Task: estimate the HSE06 on r²SCAN geometries result for an O atom (bonded to 3 In and 1 Zn at 2.04 to 2.31 Å) in non-crystalline In-Zn oxide of metal composition In:Zn = 5:1 (quenched structure 3, no defects) (remark: such values missed their lab check; a learned potential made the glass).
Answer: ¹⁷O C_Q -1.95 MHz

Task: estimate the LAK on r²SCAN geometries result for an O atom (bonded to 2 Ga and 1 Zn; 3.33 Å from the defect) at interstitial H (charge -1; as H on metal; nearest metals In at 1.7 Å, Ga at 1.8 Å, Ga at 2.5 Å, Zn at 3.1 Å and Ga at 3.4 Å) in amorphous 1:2:1 indium-gallium-zinc oxide (remark: such values missed their lab check; a learned potential made the glass; usually not the lowest form at this charge; includes a lasting rearrangement of the glass).
Answer: ¹⁷O C_Q 5.32 MHz

Task: estimate the r²SCAN result for an O atom (bonded to 1 Ga and 3 Zn; 3.32 Å from the defect) at interstitial H (charge -1; as a hydroxyl; nearest metals Zn at 2.4 Å, Zn at 2.5 Å, Ga at 2.6 Å, Zn at 2.7 Å and Ga at 3.2 Å) in non-crystalline Ga-Zn oxide of metal composition Ga:Zn = 1:2 (remark: such values missed their lab check; a learned potential made the glass; the structure isn't a minimum in HSE06; metals trap two of the electrons, and in HSE06 such forms are almost never as stable as charge +1; includes a lasting rearrangement of the glass).
Answer: ¹⁷O C_Q -2.78 MHz and EFG asymmetry parameter η 0.48

Task: estimate the r²SCAN result for an O atom (bonded to 2 In and 2 Zn at 1.97 to 2.16 Å) in amorphous In-Ga-Zn oxide (In:Ga:Zn = 5:1:3) (defect-free, quenched sample 5) (remark: such values missed their lab check; a learned potential made the glass).
Answer: ¹⁷O C_Q -1.70 MHz and EFG asymmetry parameter η 0.63

Task: estimate the r²SCAN result for an O atom (bonded to 2 Ga and 1 Zn at 1.86 to 1.87 Å) in non-crystalline Ga-Zn oxide of metal composition Ga:Zn = 5:1 (quenched structure 7, no defects) (remark: such values missed their lab check; a learned potential made the glass).
Answer: ¹⁷O C_Q 6.00 MHz and EFG asymmetry parameter η 0.13

Task: estimate the HSE06 on r²SCAN geometries result for an O atom (bonded to 2 Ga and 1 Zn; 3.69 Å from the defect) at an O vacancy holding one H (charge -1; as H on metal; the missing O was bonded to 3 Ga; nearest metals Ga at 1.7 Å, Ga at 1.7 Å, Ga at 1.7 Å, Ga at 3.5 Å and Ga at 3.7 Å) in amorphous 1:4:1 indium-gallium-zinc oxide (remark: such values missed their lab check; a learned potential made the glass; metals trap two of the electrons, and in HSE06 such forms are almost never as stable as charge +1).
Answer: ¹⁷O C_Q 4.82 MHz

Task: estimate the LAK on r²SCAN geometries result for an O atom (bonded to 1 In, 1 Ga and 1 Zn; 3.74 Å from the defect) at an O vacancy (charge +2; the missing O was bonded to 2 Ga and 1 Zn; nearest metals Zn at 2.6 Å, Ga at 2.9 Å, Ga at 3.0 Å, Zn at 3.1 Å and Zn at 3.2 Å) in amorphous 1:1:2 indium-gallium-zinc oxide (remark: such values missed their lab check; a learned potential made the glass; includes a lasting rearrangement of the glass).
Answer: ¹⁷O C_Q 3.86 MHz

Q: What does r²SCAN give for an O atom (bonded to 4 Zn; 3.98 Å from the defect) at interstitial H (charge -1; as a hydroxyl; nearest metals Zn at 2.3 Å, Zn at 2.3 Å, Zn at 2.4 Å, Zn at 2.6 Å and Zn at 2.9 Å) in non-crystalline Ga-Zn oxide of metal composition Ga:Zn = 1:5 (remark: such values missed their lab check; a learned potential made the glass; it may ionize in a larger cell; metals trap two of the electrons, and in HSE06 such forms are almost never as stable as charge +1; includes a lasting rearrangement of the glass)?
A: The ¹⁷O C_Q is -2.15 MHz and the EFG asymmetry parameter η is 0.71.

Q: What does HSE06 on r²SCAN geometries give for an O atom (bonded to 1 Ga and 2 Zn; 3.25 Å from the defect) at an O vacancy with one H 2.8 Å away (charge -1; as H on metal; the missing O was bonded to 2 Ga and 1 Zn; the metals nearest to the vacant site are Ga at 1.5 Å, Ga at 1.5 Å, Zn at 2.6 Å, Ga at 3.5 Å and Zn at 3.5 Å) in non-crystalline Ga-Zn oxide of metal composition Ga:Zn = 2:1 (remark: such values missed their lab check; a learned potential made the glass; metals trap two of the electrons)?
A: The ¹⁷O C_Q is 5.64 MHz.

Task: estimate the r²SCAN result for an O atom (bonded to 3 Ga; 3.15 Å from the defect) at interstitial H (charge +1; as a hydroxyl; nearest metals Ga at 2.4 Å, Ga at 2.5 Å, Ga at 2.7 Å, Ga at 3.0 Å and Ga at 3.5 Å) in non-crystalline Ga2O3 (remark: such values missed their lab check; a learned potential made the glass; includes a lasting rearrangement of the glass).
Answer: ¹⁷O C_Q 6.02 MHz and EFG asymmetry parameter η 0.25

Q: What does r²SCAN give for an O atom (bonded to 2 In, 1 Ga and 1 Zn; to 2 In and 1 Ga without the defect; 3.73 Å from the defect) at an O vacancy with one H 4.0 Å away (charge +1; as H on metal; the missing O was bonded to 1 In and 2 Zn; the metals nearest to the vacant site are Zn at 1.8 Å, In at 2.2 Å, Zn at 2.3 Å, In at 2.8 Å and Ga at 3.1 Å) in amorphous InGaZnO4 generated with a cooling rate of 270 K/ps (remark: such values missed their lab check; a learned potential made the glass; includes a lasting rearrangement of the glass)?
A: The ¹⁷O C_Q is 5.16 MHz and the EFG asymmetry parameter η is 0.44.

Q: What does LAK on r²SCAN geometries give for an O atom (bonded to 2 In and 1 Ga; 3.63 Å from the defect) at an O vacancy with one H 3.7 Å away (charge -1; as H on metal; the missing O was bonded to 1 In, 1 Ga and 1 Zn; the metals nearest to the vacant site are In at 2.2 Å, In at 2.6 Å, Ga at 3.3 Å, Zn at 3.6 Å and Ga at 3.8 Å) in amorphous 2:1:1 indium-gallium-zinc oxide (remark: such values missed their lab check; a learned potential made the glass; it may ionize in a larger cell; metals trap two of the electrons, and in HSE06 such forms are almost never as stable as charge +1; includes a lasting rearrangement of the glass)?
A: The ¹⁷O C_Q is 4.05 MHz.